Calculated properties

formula; space group; system; method; remark; result
saddle point for cleavage of the Y-O bond of the Y(OH)2(H2O)-OY(OH)2(H2O) model cluster of Y2O3 by H2O, in aqueous solution; -; "3 further explicit waters, in pure water, hydrolysis; at this point: Y-O breaks"; B3LYP-D4/C-PCM; -; magnitude of the imaginary frequency ν‡ 105 1/cm
reactant complex of the gas-phase abstraction Ir(Me-amd)(CO)2 + H → Ir(CH3NC(CH2)NCH3)(CO)2 + H2; -; "doublet; Me-amd: N,N'-dimethylacetamidinate"; ωB97M-V//ωB97X-D3(BJ); not checked against measurements; enthalpy minus the summed enthalpies of the isolated reactants, all at 298 K -140.5 kJ mol⁻¹
As_Se in free-standing monolayer 1T-HfSe2; -; -; r2SCAN+rVV10+SOC; "depends on the cell's size; such values missed their lab check"; "(1+/2+) level relative to the valence band maximum -0.53 eV; (1+/2+) level's depth below the conduction band minimum 1.32 eV; charge-state transition energy E(+2/+1) on the absolute vacuum scale -6.25 eV"
oxidative addition reaction MoBr4 + CH3OH → MoH(CH3O)Br4 in the gas phase; -; -; CCSD(T)//ωB97X-D3(BJ); "the same calculation in ωB97M-V missed its lab check on activation energies; spin-contaminated; its basis overbinds saddles with such heavy atoms, so the barrier is probably too low"; enthalpic barrier at 298 K from infinitely separated reactants along the singlet reaction path 170.9 kJ mol⁻¹
SiH2Cl2 on Co/Si-terminated CoSi(100) with preadsorbed acac (2.6 nm⁻²); -; 1.56 nm² cell, acac: acetylacetonate; rev-vdW-DF2; it may split as it lands; "longest intra-adsorbate Cl-Si bond length 2.08 Å; longest intra-adsorbate Si-H bond length 1.48 Å"
the reaction H2O2* → 2 OH* on Ir(111) precovered with 2.5 Me-amd per nm²; -; 1.61 nm² cell, Me-amd: N,N'-dimethylacetamidinate; r2SCAN+rVV10//rev-vdW-DF2; "the same calculation in rev-vdW-DF2 missed its lab check on clean surfaces' barriers; it binds differently on the clean surface; the clean surface's cell may differ in width"; ΔΔE_TS (covered − clean, each vs. gas phase) -0.07 eV
Hf0.5Zr0.5O2 (polar orthorhombic, No. 29) doped with Zn and W on 3.12% and 3.12% of the cation sites respectively; -; stress-free, one quasi-random Hf15Zr15ZnWO64 cell, uniform polarization reversal with the polar and spacer layers swapping roles; DFT (PBEsol); "the same calculation in r2SCAN+rVV10 missed its lab check; another path to the same state is lower; real films switch at far lower fields"; "intrinsic coercive field from the maximum slope of the switching path, forward 12.4 MV/cm; theoretical intrinsic coercivity from the steepest slope of the polarization-reversal path, backward 12.7 MV/cm"
amorphous In-Ga-Zn oxide (In:Ga:Zn = 1:4:1); -; "O atom (bonded to 3 Ga; 2.67 Å from the defect) at an O vacancy (charge 0; the missing O was bonded to 3 Ga; nearest metals Ga at 1.5 Å, Ga at 1.6 Å, Ga at 2.6 Å, Ga at 3.5 Å and Zn at 3.5 Å)"; r2SCAN meta-GGA; "not checked against measurements; a learned potential made the glass; with the core hole its sign may differ"; "O 1s BE shift (initial state only) vs. mean O BE of the defect-free film -0.05 eV; initial-state O 1s core-level shift (CLS) from the same atom's binding energy in the pristine structure -0.04 eV"
monoclinic HfO2; P21/c; interstitial Ni, net spin 0 μB at charge 0 and 1 μB at charge -1; r2SCAN meta-GGA; "one charge is never the lowest (negative U); one charge would lose its carrier to a band; the host also self-traps holes; such energies were too low in their lab check"; vertical optical emission energy, defect to valence band, charge -1 before capture 3.57 eV
H-adsorbed rutile SnO2(110), 1.6 H nm⁻², from the bare surface; -; 1.29 nm² cell; r2SCAN+rVV10; "electrons probably enter the slab's conduction band, so it's sensitive to the cell and method; from a provisional projection; sensitive to the slab's thickness"; "avg. ICOHP (O–Sn back bonds, intact), before modification, surface O binding 1 added H -6.07 eV; back-bond strength as mean ICOHP after modification, intact O–Sn bonds of surface O bonded to 1 added H -3.99 eV"
near-interface Si dangling bond (back bonds: 2 Si, 1 O) in HfO2 on Si(001); -; 0.4 Å into the Si from interface 1, the upper (001) face of Si against HfO2, total charge 0, reaction: Si-H + H2O → Si-OH + H2; HISS; "one path at one site in one model; the reactants have a lower arrangement; the start differs between HSE06 and r2SCAN; not checked against measurements"; energy of the reaction's starting structure, taking the isolated uncharged passivated site plus H2O in vacuum as zero -0.09 eV
A-La2O3; -; (Si_La + Sr_La) complex, charge -2, C1 symmetry, atom: the defect's Si, with 3 O as neighbours; r2SCAN meta-GGA; the structure may be metastable in r2SCAN; "on-site IFC along the stiffest principal axis (rest of the lattice fixed) 24.9 eV/Å²; on-site IFC (intermediate axis, other atoms fixed) 22.6 eV/Å²; minimum principal value of the onsite force-constant tensor Φ_ii (all other atoms clamped) 12.9 eV/Å²"
single CuInP2S6-type layer of AgAlP2S6; -; in a form with no polar shift, on the polar form's lattice; r2SCAN meta-GGA; "not checked against measurements; it has no polar well"; E − E_polar -0.04 meV per 10-atom cell
Ag; #225; in shear on (111) along [-1-12], other stresses relaxed; RPBE; "not checked against measurements; in r2SCAN an instability sets in before the peak"; engineering shear strain γ at the ideal shear strength 24.5 %
AlN; -; (Hf_Al + Hf_Al) complex, charge -1, spin 1/2, about Cs symmetry, nucleus: Al with 4 N at 1.86 to 1.90 Å, 3.3 Å from the atom with the most spin, mean of 2 alike; HSE06 hybrid DFT; -; "²⁷Al C_Q 2.26 MHz; η_Q 0.88; atomic spin population (Voronoi partitioning) 0.007 electrons; s contribution to the site's PAW-sphere spin magnetisation 0.002 electrons; p-projected spin magnetization within the atom's PAW sphere 0.003 electrons; integrated d spin density inside the atomic PAW sphere 0.001 electrons"
bixbyite Y2O3; -; (F_O + Hf_Y) complex, charge -1, spin 1/2, on the Y site with 6 O at a mean 2.28 Å, about C1 symmetry, nucleus: O with 4 Y at 2.23 to 2.28 Å, 4.06 Å from the atom with the most spin; r2SCAN on HSE06 geometries; -; "¹⁷O quadrupole coupling constant -0.88 MHz; atomic spin population (Voronoi partitioning) 0.060 electrons"